Simulation summary

- monoclinic HfO2(-111), bare before 0.8 nm⁻² of HF was added, recoil ejection of Hf from the surface, kick along the outward normal to the Hf atom, which has 6 Hf-O and 1 Hf-F bonds to the surface and lies 1.71 Å below the highest atom, 1.31 nm² cell at 0 K: r2SCAN ⟨d(Hf-O)⟩ to the surface before the kick 2.17 Å, pre-kick Hf-F surface-attachment bond length 2.15 Å, net Bader charge of the kicked hafnium atom prior to recoil 2.69 e, pre-recoil average Bader net charge of the fluorine atoms bonded to it -0.76 e, pre-recoil average Bader net charge of the oxygen atoms bonded to it -1.30 e